| Compound | Symmetry | Method | Energy above hull (E_hull) [meV per atom] | Density [g/cc] | SOC-corrected formation energy [eV atom⁻¹] |
|---|---|---|---|---|---|
| TlCoScF6 | C2/m | r2SCAN+U | 31 | 4.61 | -3.085 |